DFT results

At the LDA level, MgHgS2 [R3m] shows a C13 of 45.21 GPa, a C33 of 91.99 GPa and a C44 of 14.44 GPa.